Computed values

Within LDA, vacancy-compensated Gd-doped Pca2₁ Hf₀.₅Zr₀.₅O₂, Gd on 6.25% of cation sites and vacancies on 1.56% of O sites ((111) film, 0% biaxial strain, Hf₁₅Zr₁₅Gd₂O₆₃ SQS cell, homogeneous polarization switching via the tetragonal phase) (remark: not checked against measurements) is found to have an energy barrier for polarization reversal of 44.7 meV per formula unit, a relative energy of the reversed state (initial state = 0, dopants not redistributed) of 19.6 meV per formula unit and a half of the polarisation reversal 2P_s along the c-axis of 51.1 μC cm⁻². Within HSE06 on r²SCAN+rVV10 geometries, polar orthorhombic Hf₀.₅Zr₀.₅O₂ containing Si on 3.12% of cation sites and uncompensated V_O on 1.56% of O sites (stress-free cell, one SQS of composition Zr₁₆Hf₁₅SiO₆₃, uniform +P to -P reversal, polar ↔ spacer layers) (remark: not checked against measurements; the band's highest image may be no saddle; may be too low, as this method's own top may lie elsewhere) is found to have an energy barrier for polarization reversal of 53.1 meV per formula unit. vacancy-compensated Ni-doped Pca2₁ HfO₂, Ni on 9.38% of cation sites and vacancies on 4.69% of O sites (fully relaxed, one Hf₂₉Ni₃O₆₁ SQS, lowest unconstrained polarization switching pathway found for 32 f.u.) was studied in r²SCAN (remark: not checked against measurements; its saddle is one of uniform reversal), where its energy barrier for polarization reversal equals 32.4 meV per formula unit. Within HSE06 on r²SCAN+rVV10 geometries, Ge-alloyed polar Pca2₁ ZrO₂ with Ge on 6.25% of cation sites ((111) film with εxx = εyy = -2% in the film plane, one Zr₃₀Ge₂O₆₄ SQS supercell, homogeneous reversal, former spacer layers carrying the polarization afterwards and former polar layers acting as spacers) (remark: not checked against measurements; the path passes a structure below both polar states; probably an upper bound) is found to have an energy barrier for polarization reversal of 4.3 meV per formula unit. Within GGA-PBEsol, wurtzite Al₀.₇₅Sc₀.₂₅N doped with 16.7% Y on the cation sites (zero external stress, single Al₂₈Sc₁₂Y₈N₄₈ SQS cell, concerted ferroelectric switching via layered hexagonal geometry) (remark: not checked against measurements) is found to have an energy barrier for polarization reversal of 79.8 meV per formula unit and a relative energy of the reversed state (initial state = 0, dopants not redistributed) of -1.6 meV per formula unit. Within r²SCAN+rVV10, vacancy-compensated Sc-doped Pca2₁ Hf₀.₅Zr₀.₅O₂, Sc on 6.25% of cation sites and vacancies on 1.56% of O sites ((111) film with εxx = εyy = +2% in the film plane, one Hf₁₅Zr₁₅Sc₂O₆₃ SQS supercell, homogeneous reversal, former spacer layers carrying the polarization afterwards and former polar layers acting as spacers) (remark: not checked against measurements) is found to have an energy barrier for polarization reversal of 32.8 meV per formula unit, a relative energy of the reversed state (initial state = 0, dopants not redistributed) of 4.5 meV per formula unit, a half of the polarisation reversal 2P_s along the c-axis of 44.3 μC cm⁻² and an OOP spontaneous polarization of 25.1 μC cm⁻². polar orthorhombic (Pca21) Hf0.5Zr0.5O2 with Sn on 18.8% of the cation sites (stress-free, one quasi-random Hf13Zr13Sn6O64 cell, uniform polarization reversal with oxygen crossing the cation planes, through Pbcm) was studied in LDA (remark: not checked against measurements), where its energy barrier for polarization reversal equals 142.6 meV per formula unit, its relative energy of the reversed state (initial state = 0, dopants not redistributed) equals 1.7 meV per formula unit and its half of the polarisation reversal 2P_s along the c-axis equals 71.5 μC cm⁻². Within r²SCAN, ZrO₂:(Ca,Mo) in the polar Pca2₁ phase, on 3.12% and 3.12% of cation sites respectively (stress-free cell, one SQS of composition Zr₃₀CaMoO₆₄, uniform +P to -P reversal, polar ↔ spacer layers) (remark: not checked against measurements) is found to have an energy barrier for polarization reversal of 26.8 meV per formula unit, a relative energy of the reversed state (initial state = 0, dopants not redistributed) of -0.4 meV per formula unit and a half of the polarisation reversal 2P_s along the c-axis of 48.0 μC cm⁻². Ce-alloyed polar Pca2₁ Hf₀.₂₅Zr₀.₇₅O₂ with Ce on 6.25% of cation sites (0 GPa, one Zr₂₃Hf₇Ce₂O₆₄ quasirandom supercell, spatially uniform +P to −P switching, tetragonal pathway) was studied in GGA-PBEsol (remark: not checked against measurements), where its energy barrier for polarization reversal equals 38.0 meV per formula unit, its relative energy of the reversed state (initial state = 0, dopants not redistributed) equals 2.3 meV per formula unit and its half of the polarisation reversal 2P_s along the c-axis equals 51.8 μC cm⁻². Within GGA-PBEsol, wurtzite GaN with charge-compensating vacancies on 4.17% of cation sites and 4.17% of N sites (Ga₄₆N₄₆ cell relaxed to zero stress, spatially uniform P reversal passing through the layered hexagonal configuration) (remark: not checked against measurements) is found to have an energy barrier for polarization reversal of 352.5 meV per formula unit and a relative energy of the reversed state (initial state = 0, dopants not redistributed) of 0.1 meV per formula unit. wurtzite AlN doped with 8.33% Nd on the cation sites (fully relaxed, one Al₄₄Nd₄N₄₈ SQS, lowest unconstrained polarization switching pathway found for 48 f.u.) was studied in r²SCAN (remark: not checked against measurements), where its energy barrier for polarization reversal equals 60.1 meV per formula unit. Within HSE06 on r²SCAN+rVV10 geometries, Sn-alloyed polar Pca2₁ ZrO₂ with Sn on 25% of cation sites (0 GPa, one Zr₂₄Sn₈O₆₄ quasirandom supercell, spatially uniform +P to −P switching, tetragonal pathway) (remark: not checked against measurements) is found to have an energy barrier for polarization reversal of 38.6 meV per formula unit.